hybrid DFT (HSE06) run on Rb2CaBrClI2 in Immm finished: Γ-point frequency of the computational cell's topmost phonon branch = 267.5 cm^-1
DFT (PBEsol) run on monoclinic ordered Ba5Sb0.5P3.5 in C2, No. 5 finished: Γ-point frequency of the computational cell's topmost phonon branch = 367.4 cm^-1, Ba5P4–Ba5Sb4 mixing energy (Cmce endmembers as reference) = 16.47 meV atom⁻¹
hybrid DFT (HSE06) run on HgZn3SeS3 in Pmm2 finished: Γ-point frequency of the computational cell's topmost phonon branch = 319.9 cm^-1
DFT (PBEsol) run on trigonal CsK2I3 in P-3m1, No. 164 finished: Γ-point frequency of the computational cell's topmost phonon branch = 123.4 cm^-1